First-principles data

At the HSE level, In replacing Zn in Cd₂Zn₂S₃Se in Amm2 (substitution level 1/8) shows a computed widest band gap in the vicinity of the Fermi level of 1.712 eV and a computed gap between the highest occupied and lowest unoccupied levels of 0.000 eV.
According to GGA-PBEsol, a (110)-oriented surface of Sr₂GeN₂ in Cmce (9.7 Å thick film) has an ionization potential of 2.71 eV.
At the r²SCAN level, AgSnSiGeTe₄ in P2/m shows a near-Fermi-level density of states (DOS, window half-width ≈ 0.4 eV) of 0.377 states/eV per atom and an enthalpy of mixing ΔH_mix from the P2/m end members AgSnGe₂Te₄ and AgSnSi₂Te₄ of 0.977 meV atom⁻¹.
According to EAM (force field), FePt3Au2 in C2/m has a transverse elastic wave velocity in the polycrystal of 1.617 km/s and a Debye temperature (elastic) of 221.7 K.
According to r²SCAN, ThSi2-type yttrium disilicide in I4₁/amd has a near-Fermi-level density of states (DOS, window half-width ≈ 0.4 eV) of 0.409 states/eV per atom.
According to r²SCAN, In substituting for Hg (site 2 of 4) in MgCd2Hg4Te7 in P1 (1 in 8) (remark: doubtful) has a substitutional energy of -0.01 eV.
According to r²SCAN, Cd substituting for B in Mg3BN3 in P4/mmm (1 in 4) has a unit-cell edge length a of 3.066 Å, a c of 8.318 Å, a ⟨d⟩ from the doped site to its 2 NNs of 1.960 Å and a volume change per atom of 4.739 %.
At the TPSSh level, Fe substituting for Ge (6-fold site) in CaGe2O5 in Pbam (1 in 8) (remark: doubtful: the run may have ended in a false, metastable or unconverged electronic or spin state) shows a total spin moment per cell of 2 Bohr magnetons and a largest on-site spin moment of 1.853 Bohr magnetons.
At the MACE-MPA-0 (machine-learned potential) level, CrPd₆Ru₂ in Immm shows an isotropic shear modulus μ (Hill approximation) of 72.21 GPa, a Hill Young's modulus EH of 188.9 GPa, a maximum zone-centre phonon frequency ω_max of the modelled cell of 177.7 cm-1, a Poisson's ratio from the Hill-averaged bulk and shear moduli of 0.308, a longitudinal wave velocity of the polycrystalline aggregate of 4.847 km/s and a transverse elastic wave velocity in the polycrystal of 2.553 km/s.
According to MS-B86bl, a neutral missing Rh atom in Ti2Ni-type Hf₂Rh (24-atom supercell, Rh-rich conditions) (remark: doubtful: it includes the strain energy of another functional's geometry) has an E_form of 3.27 eV.
According to DFT-LDA, a neutral Rh vacancy in MgRhPdGa in F-43m (32-atom cell) has a near-Fermi-level density of states (DOS, window half-width ≈ 0.4 eV) of 0.367 states/eV per atom.
At the r2SCAN+rVV10 level, Ni replacing Ti in 1T-titanium disulphide in P3̄m1 (substitution level 1/9) shows a computed gap between the highest occupied and lowest unoccupied levels of 0.102 eV.
According to GGA-PBEsol, GaIn₃SbP₂As in Cm has a computed energy band gap of 0.00 eV.
According to DFT-LDA, a neutral Ir interstitial in Mg₂IrInO₆ in R3 (40 atoms per supercell) (remark: not the ground state) has a computed widest band gap in the vicinity of the Fermi level of 1.162 eV and a computed gap between the highest occupied and lowest unoccupied levels of 0.000 eV.
According to r²SCAN, MnFe₃PdNi in Pm (remark: doubtful: a reported test of magnetic order or of stability may not show what is said of it) has a largest on-site spin moment of 3.657 Bohr magnetons.
According to r²SCAN, In replacing Ca (site 1 of 3) in Ca₅MgS₆ in C2/m (20% In substitution) has a unit-cell edge length a of 6.909 Å, a cell length b of 11.91 Å, a c of 6.899 Å, a ⟨d⟩ from the doped site to its 6 NNs of 2.861 Å and a volume change per atom of 0.444 %.